Computed values

β-NaFeO2-type zinc germanium nitride; HSE06 hybrid DFT; theoretical Eg^dir: 3.28 eV; crystal density: 6.06 g/cm³ [experiment: band gap = 3.4 eV (photoluminescence)]